First-principles data

[r2SCAN+rVV10] freestanding (100)-oriented Hf0.5Zr0.5O2 thin film 4 cation layers thick, cut from the ferroelectric orthorhombic Pca2_1 phase, [001] polar axis, Hf and Zr on alternating atomic planes, pristine surfaces (remark: not checked against measurements; it may have no barrier to the lower form; only metastable): longitudinal surface stress along the 5.04 Å edge of the surface cell (negative if compressive) = 0.93 N/m, surface stress σ_s perpendicular to the 5.04 Å cell vector (negative if compressive) = 0.99 N/m, shear surface stress along the 5.04 Å cell edge (absolute value) = 5.83 N/m
[ωB97M-V//r2SCAN+rVV10] methylated a-SiO2 slab modeling SiOCH, bearing 2.8 Si-CH3 groups and 1.4 OH groups per nm², reaction O-H* + APTES → O-Si(OEt)2(C3H8N)* + EtOH (APTES = (3-aminopropyl)triethoxysilane), 1.45 nm² of surface per supercell (remark: r2SCAN+rVV10 missed its lab check on barriers; one patch of a glass that a learned potential made; the slab may have a lower form): activation energy E_a referenced to the adsorbed state = 1.24 eV, ΔE_TS (vs. separated reactants) = -0.25 eV